With r2SCAN+rVV10, we obtain for the (10-17) surface of SnSi4Te4Se in R3m a surface energy of 0.42 J/m^2.